Computed values

Formula	Case	Theory	Remark	Result
interstitial hydrogen impurity in an asymmetric Σ75 coincidence boundary of fcc copper, (3 4̄ 0)/(2 1̄1 10), 52.2°	site 48 of 151, sorted from most to least stable with an ML potential, 1.04 solute atoms nm⁻²	r²SCAN + Landauer transport	this method missed its lab check on pure metals' clean boundaries	specific resistance added to the clean boundary's 0.024 fΩ m²; specific resistance 0.220 fΩ m²; mean electron reflection probability 20.4 %; Landauer conductance per area 0.9295 ×10¹⁵ S/m²
interstitial O solute at the asymmetric 53° boundary with planes (12 -10 -2 3) and (-4 -6 10 13) in hcp Ru	site 12 of 161, sorted from most to least stable with an ML potential, 0.77 solute atoms nm⁻²	r²SCAN + Landauer transport	this method missed its lab check on pure metals' clean boundaries; it moved off that site as it relaxed	specific resistance added to the clean boundary's 0.015 fΩ m²; specific resistance 0.802 fΩ m²; mean electron reflection probability (incident from the (12 -10 -2 3) grain) 52.4 %; mean electron reflection probability (incident from the (-4 -6 10 13) grain) 59.5 %; Landauer conductance per area 0.6980 ×10¹⁵ S/m²
F at the Σ5 (001) twist grain boundary in bcc Mo	interstitial, 2.01 solute atoms per nm²	r²SCAN + Landauer transport	this method missed its lab check on pure metals' clean boundaries; may not be converged	specific resistance added to the clean boundary's 0.27 fΩ m²; specific resistance 1.39 fΩ m²; mean electron reflection probability 63.2 %; Landauer conductance per area 0.4550 ×10¹⁵ S/m²